{"compound": "WSi2", "space_group": "I4/mmm", "system": "Nb migration by the vacancy mechanism, on W's site, paired with a vacancy of W", "method": "PBEsol on r2SCAN geometries", "remark": "not checked against measurements; may not be converged with the cell's size; a structure wasn't relaxed in its final electronic state", "solute-vacancy binding energy (positive if they attract) [eV]": 0.00}